First-principles data

amorphous In-Ga-Zn-O (In:Ga:Zn = 4:1:1), In atom (bonded to 6 O; 2.92 Å from the defect) at an O vacancy holding one H (charge -1; as H on metal; the missing O was bonded to 3 In and 1 Zn; nearest metals Ga at 1.7 Å, In at 1.7 Å, In at 2.5 Å, In at 2.9 Å and Zn at 3.2 Å)
functional: r2SCAN
remark: not checked against measurements; a learned potential made the glass; metals trap two of the electrons, and in HSE06 such forms are almost never as stable as charge +1; without the cell's charged background, about 0.2 eV higher per unit of positive charge; with the core hole its sign may differ
ΔEB(In 1s, initial state) with respect to the pristine-film In average: -0.02 eV
defect-induced initial-state shift in the In 1s binding energy of the same atom: -0.14 eV